Simulation summary

NiSi(010) (clean surface, Pnma indexing, b = shortest axis), surface Ni atom (bonded to H and 5 Si, and to Ge of the adsorbate; 0.2 Å above the adsorbate-free surface's top heavy atom) beside reacted GeH4 (split into GeH3 (on Ni and Si) and H (on Si)), θ = 0.89 nm⁻² / RPBE ΔSCF on r2SCAN+rVV10 geometries (remark: its lab check passed, but had no case like this; the thin slab distorts; the surface is metastable, as it has a lower form; other products may be lower) / Ni 2p3/2 binding energy shift relative to the substrate peak: -0.58 eV